Calculated properties

(11-20) In3PSb2 surface (space group P-3m1), slab thickness = 8.0 Å / PBEsol / mean distance to the nearest neighbour: 2.782 Å / distance between the film's outermost nuclei: 6.296 Å / shortest distance between two atoms: 2.612 Å